Calculated properties

Compound; Symmetry; System; Functional; Remark; Result
AlAg; Pmma, no. 51; -; hybrid DFT (HSE06); -; calculated band gap 0.0 eV
CaP (calcium monophosphide); P6̄m2, no. 187; -; hybrid DFT (HSE06); -; calculated smallest direct gap 1.773 eV
SnWSSe3; P3m1; on the lattice of TiWSSe3; r2SCAN+rVV10; -; lowest optical phonon at the zone centre (negative if imaginary) 26.78 cm⁻¹
ZnPtSr; P6₃/mmc, no. 194; -; SevenNet-l3i5 (machine-learned potential); -; lowest optical phonon at the zone centre (negative if imaginary) 49.24 cm⁻¹
VWCN; R-3m; -; DFT (r2SCAN); -; volume 10 Å³/atom
PbSnSrTe₃; Imm2, no. 44; -; DFT-PBEsol; -; bulk modulus 42 GPa
AgRhMg₄; P4/mmm, no. 123; -; DFT-PBEsol; -; "density of states within about 0.2 eV of the Fermi level 0.281 states/eV per atom; shear modulus (Hill average) 37.22 GPa; Young's modulus (Hill average) 93.85 GPa; elastic constant C11 105.8 GPa; elastic constant C12 66.03 GPa; elastic constant C13 50.70 GPa"
NbP₂ (niobium diphosphide); C2/m, no. 12; (001) biaxial strain, ε = -1%; SCAN+rVV10; -; volume 16 Å³/atom
AlScCuAgS₄; I4̄, no. 82; -; DFT-PBEsol; -; energy of formation -1.0 eV/atom
CuPt₂W; Pmmm, no. 47; -; hybrid DFT (HSE06); without LO-TO splitting; top optical phonon 201 cm-1
Ti₃VC₄; Cmmm, no. 65; -; DFT-PBEsol; -; "lowest optical phonon at the zone centre (negative if imaginary) 218.6 cm⁻¹; electron-phonon coupling constant λ 0.453; electrons' mean free path at 300 K 6.042 nm"
NiLaGe; I4₁md, no. 109; -; PET-OMat-S (machine-learned potential); -; lowest optical phonon at the zone centre (negative if imaginary) 60.45 cm⁻¹